Computed values

With r2SCAN+rVV10, we obtain for ThTeS (P213, No. 198) a mass per unit volume of 6.92 g/cm³ and a cohesive energy of 5.81 eV/atom.